LAK ΔSCF on r²SCAN geometries run on a-InGaZnO4 (low density, 4.75 g/cc), Ga atom (neighbours O at 1.81, 1.87 and 1.87 Å; H at 1.61 Å; nearest metal Zn at 3.03 Å; 1.61 Å from the defect) at an O vacancy holding one H (charge -1; as H on metal; the missing O was bonded to 2 Ga and 1 Zn; nearest metals Zn at 1.7 Å, Ga at 1.7 Å, Ga at 2.9 Å, Ga at 3.5 Å and In at 3.8 Å) (remark: not checked against measurements; a learned potential made the glass; metals trap two of the electrons, and in HSE06 such forms are almost never as stable as charge +1; without the cell's charged background, about 0.2 eV higher per unit of positive charge) finished: Ga 2p core-level shift (CLS) from the mean Ga binding energy in the pristine film = -0.24 eV